r2SCAN+rVV10 predicts that orthorhombic LuCmSe₃ in Cmcm, #63 has a M_tot of 0.00 μB per formula unit. r2SCAN gives Cm4Si3S12 in R3c a M_tot of 0.00 μB per formula unit.